First-principles data

When an O atom (of a hydroxyl; neighbours In at 2.14 Å (which has 4 O), In at 2.25 Å (6 O), In at 2.40 Å (6 O); H at 0.990 Å; 0.99 Å from the defect) at interstitial H (charge +1; as a hydroxyl; nearest metals In at 2.6 Å, In at 2.7 Å, In at 2.8 Å, Ga at 2.8 Å and In at 3.0 Å) in amorphous In-Ga-Zn oxide (In:Ga:Zn = 3:1:1) is calculated with HSE06 ΔSCF on r²SCAN geometries (remark: a learned potential made the glass; without the cell's charged background, about 0.2 eV higher per unit of positive charge), the O 1s binding energy relative to the average for oxygen in the defect-free film is 1.75 eV. We ran r²SCAN+rVV10 on tetragonal (P42/nmc) Hf0.5Zr0.5O2 with Eu on 6.25% of the cation sites and compensating vacancies on 1.56% of the O sites (stress-free, one quasi-random Hf15Zr15Eu2O63 cell) and found that its mean BEC of Eu is 4.05 e, its mean BEC of Hf is 5.26 e, its mean BEC of Zr is 5.37 e and its mean BEC of O is -2.66 e. When polar orthorhombic (Pca21) HfO₂ with Ba on 3.12% of the cation sites and compensating vacancies on 1.56% of the O sites (in-plane lattice fixed to the polar phase's (111) plane at +2% biaxial strain, most stable orientation of this phase, one Hf₃₁BaO₆₃ special quasirandom structure) is calculated with r²SCAN+rVV10, the CN_eff(Ba) is 7.0, the mean Ba bond length is 2.605 Å, the CN_eff(Hf) is 6.5, the mean Hf bond length is 2.137 Å, the CN_eff(O) is 3.3 and the mean O bond length is 2.137 Å. When an O atom (bonded to 3 In and 1 Ga; 2.52 Å from the defect) at an O vacancy holding one H (charge -1; as H on metal; the missing O was bonded to 4 In; nearest metals In at 1.8 Å, In at 2.0 Å, In at 2.6 Å, In at 2.8 Å and In at 3.4 Å) in amorphous InGaZnO_x (In/Ga/Zn molar ratio 4/1/1) is calculated with LAK on r²SCAN geometries (remark: such values missed their lab check; a learned potential made the glass; it may ionize in a larger cell; metals trap two of the electrons, and in HSE06 such forms are almost never as stable as charge +1), the C_Q(¹⁷O) is -1.85 MHz. When the formation of Mo(NH₂)F₃* and F* from Mo(NH₂)F₄* on the Mo/N-terminated β-Mo₂N(001) slab is calculated with rev-vdW-DF2, the transition-state Mo–F bond length for the bond being broken is 3.09 Å, the magnitude of the TS imaginary frequency with the slab atoms held fixed is 115 cm-1, the transition-state net Bader charge of the adsorbate is -1.51 e and the zero-point energy correction to the forward activation energy is -0.03 eV. When the N_O defect in rutile GeO₂ (P4₂/mnm, #136) (-1 charge state, 1 × 10²⁰ defects per cm³, excluding scattering by free carriers, isotropic average) is calculated with PBEsol (partly with r²SCAN force constants) + T-matrix and Boltzmann transport (remark: the same calculation in r2SCAN missed its lab check on dopants that give free carriers; the defect's scattering is probably a little low), the κ_L reduction at 300 K is 4.2 % and the extra thermal resistivity at T = 300 K is 0.98 m K/kW. When the reaction SiClN(CH3)2* → N(CH3)2* + SiCl* on Si-terminated NiSi2(111) is calculated with RPBE//rev-vdW-DF2, the activation energy from the adsorbed reactant is 0.26 eV. When an In atom (neighbours O at 2.14, 2.15, 2.22 and 2.30 Å; nearest metal Zn at 2.96 Å; 2.39 Å from the defect) with the most spin in its sphere at an O vacancy (charge +1; the missing O was bonded to 3 In and 1 Ga; nearest metals In at 2.4 Å, In at 2.4 Å, In at 2.6 Å, Ga at 2.9 Å and Zn at 3.1 Å) in amorphous In-Ga-Zn oxide (In:Ga:Zn = 1:2:1) is calculated with HSE06 on r²SCAN geometries (remark: not checked against measurements; a learned potential made the glass; it may ionize in a larger cell; this method's Ga and In couplings were 30 to 70% too small in two measured radicals; the isotropic part lacks core polarization; this form is never the stable one in HSE06), the isotropic hyperfine interaction with the indium-115 nucleus is 5820 MHz, the ¹¹⁵In A-tensor principal value (smallest by absolute value) is 5769 MHz, the middle eigenvalue of the In-115 hyperfine matrix (ordered by magnitude) is 5784 MHz and the largest-magnitude eigenvalue of the In-115 hyperfine matrix is 5905 MHz.